First-principles data

At the r²SCAN level, F6 Ga1 Li1 Mg1 [P42nm] shows an unsigned quadrupole coupling constant (QCC) of Mg of 2.57 MHz, a Mg NQR frequency ν_NQR (highest line) of 0.759 MHz, a gallium electric field gradient (Vzz) of -1.64 ×10²¹ V/m², a ηQ(Ga) of 0.92, an unsigned quadrupole coupling constant (QCC) of Ga of 6.80 MHz and a Ga NQR frequency ν_NQR (highest line) of 3.85 MHz.

At the r2SCAN+rVV10 level, O1 Rb1 S2 U1 [P21/m] shows an energy above hull (E_hull) of 56 meV per atom, a cohesive energy of 5.30 eV/atom, a crystallographic density Dx of 5.05 g/cm3 and a heat of formation with spin-orbit effects included of -2.147 eV/atom.

At the r2SCAN+rVV10 level, Ca4 Cd1 Se5 [R-3m] shows an electron density-of-states effective mass of 1.2 m_0, a NC (300 K) of 3.5e+19 cm^-3, an energy separation to the next conduction band of 0.33 eV, a hole effective mass of 0.76 m_0, a valence band DOS mass of 1.8 m_0 and a VB effective density of states at 300 K of 6.3e+19 cm^-3.

According to HSE, Sc6Bi5Sb [C2/m] has a computed Eg (with SOC) of 0.00 eV.

At the r²SCAN level, Al1 Li5 S4 [P21/m] shows an electron m* (∥ b) of 0.35 m_0, an electron effective mass perpendicular to the ab plane of 0.41 m_0 and an effective mass of electrons along the crystallographic a axis of 1.7 m_0.

According to HSE, B12 Br12 Cs2 [R-3] has a computed smallest direct gap of 3.97 eV and a computed Eg (with SOC) of 3.87 eV.

At the r²SCAN level, Bi1 F6 Hg1 Rb1 [P312] shows an energy separation between the two highest valence bands of 0.74 eV.

At the r2SCAN + SOC level, B1 K1 O8 S2 [P4/ncc] shows an Eg (r2SCAN+SOC) of 7.29 eV.

At the r²SCAN level, AgPbInF6 [P42nm] shows a computed minimum direct band gap with spin-orbit coupling of 3.32 eV.

At the r2SCAN shifted to the HSE06 gap level, Li2BeCl4 [I-42m] shows a n(0) of 1.61, an ε∞ of 2.58, a refractive index at a wavelength of 589 nm of 1.62, an optical anisotropy Δn in the long-wavelength limit of 0.003, a double refraction for 589 nm light of 0.003 and a reciprocal dispersive power of 54.

At the r²SCAN level, In2 La1 Pd4 Y1 [P-6m2] shows a formation enthalpy of -0.86 eV/atom.

According to r2SCAN+U, KFePO4 [P21/c] has a hole effective mass along [001] of 29 m_0.

According to r2SCAN+U, Cu1 Mg30 O32 Sr1 [P4/mmm] has an atomic volume of 9.6 Å^3/atom.

At the r²SCAN level, BaAgIn5 [P4/mmm] shows an interband ε2 at 0.5 eV of 84, an interband ε2 at 0.75 eV of 60, an interband ε2 at 1 eV of 50, an interband ε2 at 1.25 eV of 43, an interband ε2 at 1.5 eV of 32 and an interband ε2 at 2 eV of 16.

At the HSE level, Zn2NiAsO6 [C2/c] shows a computed band gap of 2.63 eV.

At the r2SCAN shifted to the HSE06 gap level, Cu2 Gd2 O2 S1 Te1 [P4mm] shows a n(0) of 2.71, an ε∞ of 7.36, a refractive index at a wavelength of 589 nm of 2.99, an optical anisotropy Δn in the long-wavelength limit of 0.074, a double refraction for 589 nm light of 0.154 and an E_onset (direct absorption, α = 1/μm) of 2.23 eV.